First-principles data

formula & space group & case & method & result \\
\hline
Cd3 Mg8 S12 Sr1 & #1 & - & r²SCANh & calculated bandgap 3.74 eV \\
Ca24 Mg7 O32 Sr1 & #69 & - & r²SCAN0 & volume per atom 12.8 A^3/atom \\
B2 Ga1 O6 Sc1 & #148 & - & the study of doping limits (r²SCAN, against HSE06's band edges) & n-type doping limit below the conduction band minimum 1.09 eV; p-type doping limit relative to the valence band maximum 1.05 eV \\
Cd5 Hg1 O6 & #12 & (10$\bar{1}$) face & DFT-r2SCAN & surface formation energy 0.65 J m-2 \\
MgZnO2 & I41/amd & - & DFT-r2SCAN & ρ 5.31 g/cm3; energy relative to the most stable decomposition products 46 meV/atom; E$_{coh}$ 4.47 eV per atom \\
Zn2SiO4-III & Pnma & - & G0W0@r²SCAN (with r²SCAN's spin-orbit coupling added) & calculated min. direct gap (G0W0, incl. SOC) 5.84 eV; calculated offset of the smallest direct gap above the band gap in G0W0 with SOC 0.00 eV \\
ordered Mg$_{0.25}$Zn$_{0.75}$O & #121 & - & r²SCAN+rVV10 & total magnetic moment per atom 0.00 Bohr magnetons per atom \\
Ga2 O7 Si2 & #14 & - & r²SCAN+rVV10 & volume per atom 10.8 A^3/atom \\